Within a thermal average over PBEsol's bands (fitted to HSE06's), CaGa2O4 (No. 227) (carriers: electrons) is found to have an electrons' conductivity mass on HSE06's bands of 0.327 mₑ.
Within a thermal average over PBEsol's bands (fitted to HSE06's, with spin-orbit coupling), As2Te2Se (R-3m) (carriers: electrons) is found to have an electrons' conductivity mass on HSE06's bands of 0.127 mₑ.
Within a thermal average over PBEsol's bands (fitted to HSE06's), Cu2InGaO4 (No. 164) is found to have an electrons' conductivity mass on HSE06's bands of 0.459 mₑ.
Within a thermal average over PBEsol's bands (fitted to HSE06's), BaSrB4C4 (I422) (carriers: electrons) is found to have an electrons' conductivity mass on HSE06's bands of 0.726 mₑ.
Within a thermal average over PBEsol's bands (fitted to HSE06's), TlHoSe2 (R-3m) is found to have an electrons' conductivity mass on HSE06's bands of 0.846 mₑ.
Within a thermal average over PBEsol's bands (fitted to HSE06's, with spin-orbit coupling), tetragonal AgI (P4/nmm) (carriers: both) is found to have an electrons' conductivity mass on HSE06's bands of 0.250 mₑ and a holes' conductivity mass on HSE06's bands of 0.496 mₑ.
BaSrZn4P4 (No. 164) (carriers: electrons) was studied in a thermal average over PBEsol's bands (fitted to HSE06's), where its electrons' conductivity mass on HSE06's bands equals 0.477 mₑ.
GaGeO2N (No. 12) (carriers: electrons) was studied in a thermal average over PBEsol's bands (fitted to HSE06's), where its electrons' conductivity mass on HSE06's bands equals 0.267 mₑ.
Within a thermal average over PBEsol's bands (fitted to HSE06's, with spin-orbit coupling), HgBeTe2 (No. 122) (carriers: electrons) is found to have an electrons' conductivity mass on HSE06's bands of 0.279 mₑ.
CuAlS2 (No. 33) was studied in a thermal average over PBEsol's bands (fitted to HSE06's), where its electrons' conductivity mass on HSE06's bands equals 0.248 mₑ.
Within a thermal average over PBEsol's bands (fitted to HSE06's, with spin-orbit coupling), K2PtH4 (P4/mmm) (carriers: electrons) is found to have an electrons' conductivity mass on HSE06's bands of 0.328 mₑ.
Within a thermal average over PBEsol's bands (fitted to HSE06's), AgZn2GaSe4 (No. 82) (carriers: electrons) is found to have an electrons' conductivity mass on HSE06's bands of 0.135 mₑ.
Within a thermal average over PBEsol's bands (fitted to HSE06's), ErTeI (No. 59) is found to have an electrons' conductivity mass on HSE06's bands of 0.663 mₑ.
Within a thermal average over PBEsol's bands (fitted to HSE06's), YInN2 (No. 166) (carriers: electrons) is found to have an electrons' conductivity mass on HSE06's bands of 0.213 mₑ.
Within a thermal average over PBEsol's bands (fitted to HSE06's), ZnIn2GeP4 (No. 121) (carriers: electrons) is found to have an electrons' conductivity mass on HSE06's bands of 0.180 mₑ.
Within a thermal average over PBEsol's bands (fitted to HSE06's), orthorhombic CaGeO3 perovskite (carriers: electrons) is found to have an electrons' conductivity mass on HSE06's bands of 0.458 mₑ.
Ge5S6 (F-43m) (carriers: both) was studied in a thermal average over PBEsol's bands (fitted to HSE06's), where its electrons' conductivity mass on HSE06's bands equals 0.184 mₑ.
Within a thermal average over PBEsol's bands (fitted to HSE06's), CuBe2GaS4 (No. 82) (carriers: electrons) is found to have an electrons' conductivity mass on HSE06's bands of 0.514 mₑ.
MgHgO2 (No. 166) (carriers: electrons) was studied in a thermal average over PBEsol's bands (fitted to HSE06's, with spin-orbit coupling), where its electrons' conductivity mass on HSE06's bands equals 0.450 mₑ.
Within a thermal average over PBEsol's bands (fitted to HSE06's), rhombohedral Al4C3 (remark: not converged) is found to have an electrons' conductivity mass on HSE06's bands of 0.549 mₑ.
YAg3Te3 (No. 162) (carriers: electrons) was studied in a thermal average over PBEsol's bands (fitted to HSE06's, with spin-orbit coupling) (remark: not converged), where its electrons' conductivity mass on HSE06's bands equals 0.324 mₑ.
Within a thermal average over PBEsol's bands (fitted to HSE06's), SnSe2 (No. 166) (carriers: electrons) is found to have an electrons' conductivity mass on HSE06's bands of 0.333 mₑ.
Within a thermal average over PBEsol's bands (fitted to HSE06's), delafossite LaCuO2 (No. 166) is found to have an electrons' conductivity mass on HSE06's bands of 0.726 mₑ.
Within a thermal average over PBEsol's bands (fitted to HSE06's), GeSi7C8 (No. 25) (carriers: both) is found to have an electrons' conductivity mass on HSE06's bands of 0.309 mₑ.